1. Ba2 La1 O6 Ta1 [#148]: DFT-PBEsol (remark: without LO-TO splitting) top zone-centre optical mode 773 1/cm
2. Ag1 F6 Na1 [#148], -1% uniaxial strain along [1-100]: DFT-r2SCAN (remark: without LO-TO splitting) top zone-centre optical mode 637 1/cm
3. Au1 Cu1 In2 [#38]: DFT-PBEsol (remark: without LO-TO splitting) top zone-centre optical mode 150 1/cm
4. C3 Nb1 Si1 W1 [#156], -0.8% biaxial strain in the (10-10) plane: PET-OMat-S (machine-learned potential) (remark: without LO-TO splitting) top zone-centre optical mode 726 1/cm
5. Ag1 F6 Te1 [#225], +2.4% biaxial strain in the (111) plane, other dimensions held: DFT-r2SCAN (remark: without LO-TO splitting) top zone-centre optical mode 447 1/cm
6. Ca1 Pt2 Y1 [#123]: PET-OMat-S (machine-learned potential) (remark: without LO-TO splitting) top zone-centre optical mode 222 1/cm
7. LaZr3N4 [Cmmm]: MACE-MPA-0 (machine-learned potential) (remark: without LO-TO splitting) top zone-centre optical mode 563 1/cm
8. Ti4GaPb [P-6m2]: DFT-r2SCAN (remark: without LO-TO splitting) top zone-centre optical mode 300 1/cm
9. Al5 Mo1 [#189]: MACE-MPA-0 (machine-learned potential) (remark: without LO-TO splitting) top zone-centre optical mode 318 1/cm
10. Co3 Ni1 Ru4 [#229]: DFT-HSE06 (remark: doubtful; without LO-TO splitting) top zone-centre optical mode 279 1/cm
11. Mg3 S2 Se1 Te3 Zn3 [#8], -1% uniaxial strain along [010]: DFT-r2SCAN (remark: without LO-TO splitting) top zone-centre optical mode 333 1/cm
12. BSe [R-3m], at 1 GPa: r2SCAN+D3(BJ) (remark: without LO-TO splitting) top zone-centre optical mode 1050 1/cm
13. Bi1 I6 Li2 Na1 [#146], +3% biaxial strain in the (0001) plane: DFT-r2SCAN (remark: without LO-TO splitting) top zone-centre optical mode 185 1/cm
14. Al2 As2 Ga1 Sb1 [#156]: PET-MAD-S 1.6 (machine-learned potential) (remark: without LO-TO splitting) top zone-centre optical mode 368 1/cm
15. ordered ScTe0.5Se1.5 [#1], -3% biaxial strain in the (010) plane: DFT-r2SCAN (remark: without LO-TO splitting) top zone-centre optical mode 292 1/cm
16. Cd1 Cu2 Ge1 S1 Se3 [#8], at 2 GPa: PET-OMat-S (machine-learned potential) (remark: without LO-TO splitting) top zone-centre optical mode 332 1/cm
17. Ga2 Ti1 Zn1 [#123]: DFT (LDA) (remark: without LO-TO splitting) top zone-centre optical mode 292 1/cm
18. In1 S3 Sb1 [#36], on the lattice of InAsS3: HSE06+D3(BJ) (remark: without LO-TO splitting) top zone-centre optical mode 361 1/cm
19. L12 VPt3, +2% uniaxial strain along [111]: PET-OMat-S (machine-learned potential) (remark: without LO-TO splitting) top zone-centre optical mode 177 1/cm
20. Ge1 N8 Y6 Zn1 [#111]: DFT-PBEsol (remark: without LO-TO splitting) top zone-centre optical mode 634 1/cm
21. Al2 As4 B1 In1 [#160]: DFT-r2SCAN (remark: without LO-TO splitting) top zone-centre optical mode 616 1/cm
22. Sr2MgLi [P4mm]: PET-OMAD-S (machine-learned potential) (remark: without LO-TO splitting) top zone-centre optical mode 251 1/cm
23. Si1 W6 Zn1 [#200]: DFT-PBEsol (remark: without LO-TO splitting) top zone-centre optical mode 313 1/cm
24. Ga2 Ir2 Sc1 [#139], on the lattice of LaIr2Ga2: DFT-PBEsol (remark: without LO-TO splitting) top zone-centre optical mode 242 1/cm
25. Zr3NiAuCuAl3 [P-6]: DFT-PBEsol (remark: without LO-TO splitting) top zone-centre optical mode 350 1/cm
26. Ga4AsBi3 [P-43m]: DFT-PBEsol (remark: without LO-TO splitting) top zone-centre optical mode 210 1/cm
27. Ti6Cd2Cu [Fmmm]: PET-MAD-S 1.6 (machine-learned potential) (remark: without LO-TO splitting) top zone-centre optical mode 272 1/cm
28. RuGe2Al6 [P-62m]: PET-OMat-S (machine-learned potential) (remark: without LO-TO splitting) top zone-centre optical mode 325 1/cm
29. ordered Na0.5Li1.5Te [#115]: DFT (LDA) (remark: without LO-TO splitting) top zone-centre optical mode 362 1/cm
30. Al2 Co1 Rh1 [#225]: DFT-PBEsol (remark: without LO-TO splitting) top zone-centre optical mode 351 1/cm
31. Hg4 Pb1 Se2 Te3 [#119]: DFT-PBEsol (remark: without LO-TO splitting) top zone-centre optical mode 150 1/cm
32. BaPdSnSi2 [I4mm]: SevenNet-l3i5 (machine-learned potential) (remark: without LO-TO splitting) top zone-centre optical mode 269 1/cm